Calculated properties

compound	symmetry	case	method	remark	result	experimental value
cubic antiperovskite Ca$_{3}$NP	-	-	PBE0@PBE	-	calculated band gap E$_{g}$ 2.53 eV	-
Sn$_{2}$Cu$_{3}$Ni$_{3}$	Pm	at 10 gigapascals	DFT-PBEsol	-	volume 12.3 Å^3/atom	-
Cs2SiS4	C2/m	-	PET-MAD-S 1.6 (machine-learned potential)	-	bulk modulus K 15 GPa	-
ZrPt2NiGe4	Pm	-2% uniaxial strain along [010]	DFT-PBE	-	volume 17.2 Å^3/atom	-
zirconium disulphide	-	two-dimensional (2D) nanosheet, under an in-plane biaxial strain of +1%	DFT (LDA)	-	E$_{vac}$ − E$_{VBM}$ 6.57 eV	-
CoFe	R-3m	-	DFT-PBEsol	-	lattice constant a 2.479 Å; unit cell dimension c 12.10 Å; density ρ 8.884 g cm⁻³; mean nearest-neighbor separation 2.472 Å	CoFe (phase not stated): density = 8.3 g/cm³ (Permendur, nominal 50% Co)
Y$_{2}$GaN$_{3}$	P3m1	-	RPBE	-	calculated min. direct gap 1.245 eV	-
Pb$_{2}$Ir$_{3}$La	P6/mmm	-	optB88-vdW	-	mean density of states in a window of roughly ±0.2 eV centred on E$_{F}$ 0.560 states/eV per atom	-
dititanium carbide	Fd$\bar{3}$m	(001) in-plane biaxial strain of -1.5%	DFT-PBEsol	-	calculated band gap E$_{g}$ 0.00 eV	-
germanium(IV) selenide	-	two-dimensional (2D) nanosheet	DFT-PBEsol	-	EA 4.27 eV	-
Sr2HfTiO6	Pmm2	+1.5% shear strain between [010] and [100]	DFT-PBEsol	doubtful	orientationally averaged effective hole mass (harmonic average) 1.304 m_0	-
In2AlBC2	P-6m2	at 2 GPa	DFT-PBEsol	-	mean density of states in a window of roughly ±0.2 eV centred on E$_{F}$ 0.314 states/eV per atom	-